DFT results

Q: What does rev-vdW-DF2 give for the decomposition of surface-bound MoF6 to surface-bound MoF5 and F on Mo(321) already carrying 10.8 F adatoms per nm² (periodic surface cell of 1.11 square nanometres) (remark: this method missed its lab check on clean surfaces' barriers; it may split as it lands)?
A: The reaction barrier measured from the adsorbed reactant is 0.21 eV.